Calculated properties

## Fm-3m MgO(100) on C2/m In2Si2O7(010)
r2SCAN+rVV10 results
ideal work of separation (W_sep): 1.20 J m⁻²
shortest distance across the interface: 2.09 Å
interface dipole Δ: -0.70 eV

## hexagonal WN(0001)/hexagonal MgTe(11-20)
r2SCAN+rVV10 results
remark: this method failed a lab check: work of separation
ideal work of separation (W_sep): 1.80 J m⁻²

## P63/mmc RhTe(10-11) on P-1 HfZrO4(001) [baddeleyite (001)]
r2SCAN+rVV10 results
remark: this method failed a lab check: work of separation
ideal work of separation (W_sep): 0.43 J m⁻²

## cubic CdTe(110)/tetragonal InGaSb2(112) [zincblende (110)], fit 2
r2SCAN+rVV10 results
ideal work of adhesion: 0.94 J m⁻²
minimum film–substrate interatomic distance: 2.70 Å
interface dipole Δ: 0.06 eV

## Hf(0001) on Ti2N(101) (anti-rutile structure)
r2SCAN+rVV10 results
separation work: 3.95 J m⁻²
metal–substrate work of adhesion Wa (not exceeding 2σ_metal): 3.95 J m⁻²
separation between the metal and substrate slabs: 1.65 Å

## P6/mmm TaB2(10-12) on Cmce Ba2PdF6(100)
r2SCAN+rVV10 results
remark: this method failed a lab check: work of separation
ideal work of separation (W_sep): 1.97 J m⁻²

## I4/mmm SnF4(001) on I4/mmm K2MgH4(001)
r2SCAN+rVV10 results
ideal work of separation (W_sep): 0.41 J m⁻²
shortest distance across the interface: 2.86 Å
interface dipole Δ: 3.38 eV

## tetragonal CuAlS2(110)/stannite-type Ag2ZnSnS4(001)
r2SCAN+rVV10 results
ideal work of separation (W_sep): 0.37 J m⁻²
shortest distance across the interface: 2.33 Å
interface dipole Δ: 0.21 eV

## orthorhombic MgSiN2(100)/orthorhombic Cu2CdGeS4(110)
r2SCAN+rVV10 results
ideal work of separation (W_sep): 0.91 J m⁻²
shortest distance across the interface: 1.98 Å
interface dipole Δ: -0.73 eV

## P63mc BeO(0001)A on R-3 CaSnO3(0001)
r2SCAN+rVV10 results
ideal work of separation (W_sep): 2.65 J m⁻²
shortest distance across the interface: 1.82 Å
interface dipole Δ: 4.05 eV

## fcc Co(100)/cubic HfRu(100)
r2SCAN+rVV10 results
ideal work of separation (W_sep): 4.13 J m⁻²
shortest distance across the interface: 2.42 Å
contact potential difference Φ(Co) − Φ(HfRu): -0.05 eV

## cubic GaP(100)/monoclinic InGa3N4(010) [wurtzite (11-20)]
r2SCAN+rVV10 results
ideal work of separation (W_sep): 1.72 J m⁻²
shortest distance across the interface: 1.92 Å
interface dipole Δ: -0.21 eV